Calculated properties

Formula & Space group & Theory & ħω_p (r²SCAN) [eV] & Line resistivity at 8 nm linewidth and 300 K (square cross-section, r2SCAN) [μΩ-cm] & Phonon-limited resistivity at 77 K from the Ziman formula (r2SCAN) [μΩ-cm] & τ_Drude (300 K, r2SCAN) [fs] & Temperature coefficient of the phonon-limited resistivity at 300 K in r2SCAN [% per K] & r2SCAN electrical resistivity anisotropy ratio (max/min) \\
\hline
Y5Zr3N8 & R-3m & DFT (r2SCAN) & 5.56 & 34.0 & 0.88 & 10.5 & 0.469 & 1.02 \\